Calculated properties

We ran G0W0@ωB97X-D3(BJ)//ωB97X-D3(BJ) on gaseous COS (name: carbonyl sulfide) (remark: not checked against measurements) and found that its binding energy of occupied level 5 (counted from the highest, with levels of like energy grouped) is 25.3 eV and its binding energy of occupied level 6 (counted from the highest, with levels of like energy grouped) is 35.0 eV.